Simulation summary

At the PET-OMat-S+D3(BJ) (machine-learned potential) level, GaIn3Sb2As2 (Pmm2) shows an average volume per atom of 30 Å3/atom.